First-principles data

formula	symmetry	case	theory	theoretical energy band gap [eV]
Sn$_2$Pt$_2$SSe$_7$	No. 8	2D form, 1-layer	HSE06 hybrid DFT	1.65
Fe$_3$As (111)	No. 221	6.2-Å-thick slab	HSEsol	0.00
PtAu$_4$Cu$_5$	No. 123	-	SCAN+rVV10	0.00
CrW5Pt2	P-4m2	-	r2SCAN meta-GGA	0.00
La$_2$PdGa$_{10}$	-	slab cut parallel to the (101) plane, thickness t ≈ 13 Å (ordered-cell indices), Ge substitution at the outermost Ga sites	HSE06 hybrid DFT	0.00
Pd$_2$NiAu$_3$Sn$_6$	No. 12	-	HSE06 hybrid DFT	0.00
YbAl$_2$Ge$_2$	-	slab cut parallel to the (0001) plane, ~14 Å thick	HSE06 hybrid DFT	0.00
Ti$_2$As (001)	No. 62	4.1-Å-thick slab	r2SCAN meta-GGA	0.00